Computed values

compound & symmetry & method & Hill-averaged shear modulus G$_{H}$ [GPa] & polycrystalline Young's modulus (Hill) [GPa] \\
\hline
Zn5MnSe2Te4 & Cm & MACE-MPA-0 (machine-learned potential) & 20.34 & 53.38 \\